At the DFT-r2SCAN level, La3As2S (Immm) shows a magnetic moment of 0.00 μB/atom.